Simulation summary

LaF3(0001), ligand transfer F* + Al(NMe2)3 → NMe2* + AlF(NMe2)2, which hands NMe2 to a top La atom (originally bonded to 9 F), 1.33 nm² cell
functional: r2SCAN+rVV10
length of the N–La bond formed in the reaction, in the product geometry: 2.62 Å

α-Al<sub>2</sub>O<sub>3</sub> (space group R-3c), Zn–Zn complex (Zn<sub>Al</sub>–Zn<sub>Al</sub>), charge -1, spin 1/2, about C1 symmetry, nucleus: Al with 6 O at 1.86 to 1.97 Å, 1.86 Å from the atom with the most spin
functional: PBEsol on HSE06 geometries
remark: HSE06, which gave the structure, may spread the hole too far; the isotropic part lacks core polarization
isotropic component of the aluminum-27 hyperfine interaction: -8.23 MHz
²⁷Al anisotropic hyperfine constant b (A∥ = a + 2b): 0.51 MHz

SiMe4 adsorbed on Si0.5Ge0.5(100), with OH on each dimer's Si and H on its Ge, on alternate sides of the row, coverage 0.82 per nm², intact
functional: r2SCAN+rVV10
remark: one random arrangement of the alloy
surface distortion energy: 0.02 eV
E<sub>def</sub>(adsorbate): 0.01 eV
adsorbate-slab interaction energy, excluding deformation energies: -0.47 eV
nonlocal vdW term of the adsorption energy: -0.23 eV

amorphous In-Ga-Zn-O (In:Ga:Zn = 1:1:2), Ga atom (bonded to 4 O; 3.73 Å from the defect) (the lower in coupling of 2 such) at an O vacancy with one H 4.8 Å away (charge -1; as H on metal; the missing O was bonded to 1 In and 2 Zn; the metals nearest to the vacant site are In at 1.4 Å, Zn at 2.0 Å, Zn at 2.5 Å, Zn at 3.1 Å and Zn at 3.3 Å)
functional: DFT (r2SCAN)
remark: such values missed their lab check; a learned potential made the glass; metals trap two of the electrons, and in HSE06 such forms are almost never as stable as charge +1
C_Q(⁷¹Ga): -18.8 MHz
EFG asymmetry parameter η: 0.56